First-principles data

ordered Ga0.25Al0.75P0.25As0.75 (No. 156)
functional: MS1
V/N: 23 Å3/atom